GGA-PBE gives TiZrCaSrO₆ [I4̄] a formation energy from the elements of -3.21 eV atom⁻¹.

PET-OMat-S (machine-learned potential) predicts that Li9Si4 [P63/mmc] has a formation energy from the elements of -0.25 eV atom⁻¹.

rVV10 predicts that ordered Cs₀.₇₅Rb₁.₂₅O [Cm] (remark: doubtful: it includes the strain energy of another functional's geometry) has a formation energy from the elements of -1.13 eV atom⁻¹.

rVV10 gives AlGaAsSb [Cm] (remark: doubtful: it includes the strain energy of another functional's geometry) a formation energy from the elements of -0.24 eV atom⁻¹.